DFT results

When In4N3P [No. 8] (+0.8% biaxial strain in the (001) plane) is calculated with N12, the E_strain is 1.099 meV per atom and the half-trace of the in-plane stress tensor (compression negative) is 1.387 GPa.
When SmCo3B2 [P6/mmm] (-3.6% uniaxial strain along [0001]) is calculated with PET-OMat-S (machine-learned potential), the E_strain is 6.270 meV per atom and the σ_uniaxial (tensile > 0) is -5.565 GPa.
When MnCoNi14 [Amm2] (-3.6% uniaxial strain along [010]) is calculated with MEAM (force field), the E_strain is 12.96 meV per atom and the σ_uniaxial (tensile > 0) is -11.19 GPa.
When Hf4Pt2In5 [P2/m] (-2.25% biaxial strain in the (001) plane) is calculated with PET-OMAD-S (machine-learned potential), the E_strain is 5.577 meV per atom and the half-trace of the in-plane stress tensor (compression negative) is -2.342 GPa.
When N (nitrogen) [No. 194] (+2% biaxial strain in the (0001) plane, other dimensions held) is calculated with PET-OMat-S+D3(BJ) (machine-learned potential), the E_strain is 0.294 meV per atom and the half-trace of the in-plane stress tensor (compression negative) is 0.084 GPa.
We ran SevenNet-l3i5 (machine-learned potential) on Ga4AlN2As3 [R3m] (+2% uniaxial strain along [1-100], other dimensions held) and found that its E_strain is 2.137 meV per atom and its σ_uniaxial (tensile > 0) is 1.722 GPa.
When HfSSe [No. 186] (+1.5% uniaxial strain along [1-100], other dimensions held) is calculated with rev-vdW-DF2, the E_strain is 1.965 meV per atom and the σ_uniaxial (tensile > 0) is 1.869 GPa.
When Sc4GeSe3 [No. 13] (-1% biaxial strain in the (001) plane) is calculated with PET-MAD-S 1.6 (machine-learned potential), the E_strain is 1.811 meV per atom and the half-trace of the in-plane stress tensor (compression negative) is -1.433 GPa.